First-principles data

BaCuAuP4 (space group Fdd2) | r²SCAN-L (remark: doubtful: it includes the strain energy of another functional's geometry) | BaAu2P4–BaCu2P4 mixing energy (Fddd endmembers as reference): -0.522 meV atom⁻¹
Ba2CuAu3P8 (space group C2) | r²SCAN-L (remark: doubtful: it includes the strain energy of another functional's geometry) | BaAu2P4–BaCu2P4 mixing energy (Fddd endmembers as reference): 1.171 meV atom⁻¹